DFT results

- CaAg2GeS4 (space group I222): r2SCAN+D3(BJ) calculated direct gap Eg,dir 0.838 eV
- Pb2SnS3 (space group Imm2), (010) surface, 8.8 Å film: TASK calculated direct gap Eg,dir 1.076 eV